{"formula": "interstitial H in a-InGaZnO₄ at a reduced density of 5.24 g/cm³", "case": "charge -1, H coordinated by Zn at 1.79 Å and In at 1.86 Å, nearest-neighbour O of H at 2.60 Å", "xc": "r2SCAN", "remark": "a learned potential made the glass; this method's wavenumbers just missed their lab check", "harmonic ν_max of H [cm-1]": 1457, "Bader charge on H [e]": -0.46}
{"formula": "O vacancy capturing one H in amorphous In-Zn-O (In:Zn = 1:1)", "case": "charge: +1, H–Zn bonds: 1.63 Å and 1.76 Å, nearest O to H: 2.66 Å", "xc": "r2SCAN", "remark": "a learned potential made the glass; this method's wavenumbers just missed their lab check", "harmonic ν_max of H [cm-1]": 1630, "Bader charge on H [e]": -0.44}
{"formula": "O vacancy capturing one H in amorphous In-Ga-O (In:Ga = 1:1)", "case": "charge: -1, H–In bonds: 1.86 Å and 1.97 Å, nearest O to H: 2.64 Å", "xc": "r2SCAN", "remark": "a learned potential made the glass; this method's wavenumbers just missed their lab check", "harmonic ν_max of H [cm-1]": 1332, "Bader charge on H [e]": -0.46}
{"formula": "an O vacancy holding one H in amorphous In-Ga-Zn oxide (In:Ga:Zn = 2:3:1)", "case": "charge -1, with H bonded to Ga at 1.60 Å, In at 2.20 Å, and 2.34 Å from the nearest O", "xc": "r2SCAN", "remark": "a learned potential made the glass; this method's wavenumbers just missed their lab check", "harmonic ν_max of H [cm-1]": 1783, "Bader charge on H [e]": -0.48}
{"formula": "H_i in a-In-Zn-O (In:Zn = 1:5)", "case": "q = -1, H bound to 3 Zn at 1.71/1.74/1.75 Å, closest H···O contact 2.47 Å", "xc": "r2SCAN", "remark": "a learned potential made the glass; this method's wavenumbers just missed their lab check", "harmonic ν_max of H [cm-1]": 1600, "Bader charge on H [e]": -0.46}
{"formula": "interstitial hydrogen in amorphous indium gallium zinc oxide (In:Ga:Zn = 1:3:2)", "case": "charge -1, H coordinated by Ga at 1.56 Å and Zn at 2.00 Å, nearest-neighbour O of H at 2.44 Å", "xc": "r2SCAN", "remark": "a learned potential made the glass; this method's wavenumbers just missed their lab check", "harmonic ν_max of H [cm-1]": 1916, "Bader charge on H [e]": -0.42}
{"formula": "interstitial hydrogen in amorphous indium gallium zinc oxide (In:Ga:Zn = 10:1:1)", "case": "charge: -1, H–In bonds: 1.86 Å and 2.24 Å, nearest O to H: 2.53 Å", "xc": "r2SCAN", "remark": "a learned potential made the glass; this method's wavenumbers just missed their lab check", "harmonic ν_max of H [cm-1]": 1397, "Bader charge on H [e]": -0.48}
{"formula": "H_i in a-In-Ga-O (In:Ga = 1:2)", "case": "charge -1, H coordinated by Ga at 1.69 Å and In at 1.91 Å, nearest-neighbour O of H at 2.41 Å", "xc": "r2SCAN", "remark": "a learned potential made the glass; this method's wavenumbers just missed their lab check", "harmonic ν_max of H [cm-1]": 1668, "Bader charge on H [e]": -0.47}
{"formula": "O vacancy capturing one H in amorphous In-Ga-O (In:Ga = 1:5)", "case": "charge -1, H coordinated by Ga at 1.54 Å and In at 2.43 Å, nearest-neighbour O of H at 2.62 Å", "xc": "r2SCAN", "remark": "a learned potential made the glass; this method's wavenumbers just missed their lab check", "harmonic ν_max of H [cm-1]": 2035, "Bader charge on H [e]": -0.40}
{"formula": "O vacancy capturing one H in amorphous Ga-Zn-O (Ga:Zn = 2:1)", "case": "charge -1, H coordinated by Zn at 1.73 Å and Ga at 1.76 Å, nearest-neighbour O of H at 2.48 Å", "xc": "r2SCAN", "remark": "a learned potential made the glass; this method's wavenumbers just missed their lab check", "harmonic ν_max of H [cm-1]": 1325, "Bader charge on H [e]": -0.48}
{"formula": "single hydrogen atom at an oxygen vacancy site in amorphous In-Ga-Zn oxide, cation ratio In:Ga:Zn = 3:1:1", "case": "in the -1 charge state, where hydrogen bonds to gallium at 1.66 Å and indium at 2.03 and 2.37 Å and sits 2.18 Å from the nearest oxygen", "xc": "r2SCAN", "remark": "a learned potential made the glass; this method's wavenumbers just missed their lab check", "harmonic ν_max of H [cm-1]": 1480, "Bader charge on H [e]": -0.49}
{"formula": "interstitial hydrogen in amorphous indium gallium zinc oxide (In:Ga:Zn = 2:1:3)", "case": "charge -1, H coordinated by Ga at 1.55 Å and Zn at 1.89 Å, nearest-neighbour O of H at 2.47 Å", "xc": "r2SCAN", "remark": "a learned potential made the glass; this method's wavenumbers just missed their lab check", "harmonic ν_max of H [cm-1]": 1976, "Bader charge on H [e]": -0.39}